First-principles data

At the r²SCAN level, a neutral Lu vacancy in LuScZrO5 [Cmc21] (32-atom cell) shows a calculated widest gap near the Fermi level of 3.257 eV and a calculated gap between filled and empty levels of 0.598 eV.
According to HSE06, the neutral point defect V_Hf (site 2 of 4) in a sheet of ordered HfS1.75Se0.25 (36-atom supercell) (remark: doubtful: the moment doesn't fit the electron count, so bands are partly filled on this k-mesh) has a calculated widest gap near the Fermi level of 1.390 eV, a calculated gap between filled and empty levels of 0.000 eV, a net spin moment of the cell of 1 μB and a largest spin moment on one atom of 0.523 μB.
At the DD-RSH-CAM level, a neutral Mg vacancy in Li2MgMnF6 [R3] (40-atom cell) (remark: doubtful) shows a calculated widest gap near the Fermi level of 4.014 eV.
According to rMS-RPBEl, the point defect In_Al (site 1 of 2) in Ga3Al4P7 [Imm2] (site fraction 1/8) has a calculated widest gap near the Fermi level of 1.826 eV and a calculated gap between filled and empty levels of 1.826 eV.